Simulation summary

With DFT (r2SCAN), we obtain for NiY₂Si₂ (Cmcm, No. 63) a formation enthalpy of -0.84 eV per atom.